First-principles data

HSE run on near-interfacial In DB backed by one O and two P in the Al2O3/InP(001) heterostructure (In-terminated substrate), InP side, 0.4 Å from interface 1, i.e. the upper (001) face of InP with cation termination meeting Al2O3 (remark: one site in one model; includes a wider rearrangement of the stack; this method failed its lab check on Si and SiC; includes rebonding) finished: vertical level above valence band of InP (charge 0 to +1) = 0.51 eV, relaxation energy after the vertical transition (charge 0 to +1) = 0.81 eV, mass-weighted displacement ΔQ between the charge states (+1/0) = 15.9 amu^½ Å